Calculated properties

When Al2Mn3Sn (Cmmm) is calculated with PBEsol, the formation energy from the elements is -0.1 eV atom⁻¹.
When Au2GeS4Zn (Pmn21) is calculated with r²SCAN (remark: doubtful), the reciprocal of the direction-averaged inverse hole effective mass is 0.894 m_0.
We ran r²SCAN on ordered Hg0.2Zn0.8S0.4Se0.6 (R3m) (-2.4% biaxial strain in the (10-10) plane) and found that its theoretical minimum direct band gap is 1.258 eV.
We ran LDA on HfNbPtS6 (P3m1) (+2% uniaxial strain along [11-20]) and found that its mean density of states in a window of roughly ±0.2 eV centred on E_F is 0.289 states/eV per atom.